CrMoN2 [P-3m1] (-1% biaxial strain in the (10-10) plane) was studied in SevenNet-l3i5 (machine-learned potential), where its atomic volume equals 9.4 Å³/atom.

tetragonal Ca1 H1 Mg1 N1 [I-4m2, tetragonal] was studied in PBE0@PBE, where its calculated bandgap equals 3.26 eV.